First-principles data

Crystal, Space group, Case, Method, Result
C14H10CdN6O6, C2/c, -, hybrid DFT (HSE06), calculated band gap 3.26 eV
tetragonal iron chromite, -, -, r²SCAN+U, nearest neighbours (Cr–O) 2.00 Å; nearest neighbours (Fe–O) 2.01 Å
monoclinic Na3CeI6, "C2, monoclinic", -, r²SCAN+U, net moment 0.10 μB/atom
monoclinic ordered Mg0.5Cd0.5Te, "Pm, monoclinic", -, r²SCAN+rVV10, "electrons per atom (filled shells, Cd 4d) 10; band centre from the valence band top (filled shells, Cd 4d) -8.25 eV; electrons per atom (filled shells, Te 5s) 1.9; band centre from the valence band top (filled shells, Te 5s) -10.46 eV; electrons per atom (filled shells, Te 5p) 5.1; band centre from the valence band top (filled shells, Te 5p) -1.76 eV"
monoclinic TaRhSi, "P21/m, monoclinic", -, DFT (r2SCAN), states at the Fermi level 0.31 per eV per atom
Co2RuIr2, P-3m1, 193Ir Mössbauer spectrum, DFT (r2SCAN), isomer shift against Ir metal (Ir) 0.70 mm/s
tetragonal InHfIrO6, "P42nm, tetragonal", -, hybrid DFT (HSE06), calculated least direct gap 1.86 eV
rhombohedral Sr2EuSbO6, "R-3, rhombohedral", -, DFT (r2SCAN), calculated band gap 0.56 eV
Sb2TeS2, R-3m, 121Sb Mössbauer spectrum, r²SCAN+rVV10, isomer shift against InSb (Sb) -7.13 mm/s; quadrupole coupling (Sb) 0.16 mm/s; field gradient Vzz (Sb) -0.37 ×10²¹ V/m²; field gradient's asymmetry (Sb) 0.00
monoclinic Rb2Cr2TiTe6, "C2/m, monoclinic", -, r²SCAN+rVV10, magnetisation 0.20 T; spin polarisation at Fermi level 93 %
orthorhombic BiMo2F11, "Ibam, orthorhombic", -, r²SCAN+U, mean Bader basin volume (Bi) 15.7 Å³; mean Bader basin volume (Mo) 10.5 Å³; mean Bader basin volume (F) 14.0 Å³
rhombohedral SrPdF6, "R-3, rhombohedral", -, DFT (r2SCAN), electron mass (in the ab plane) 5.9 m_e; electron mass (along c) 2.4 m_e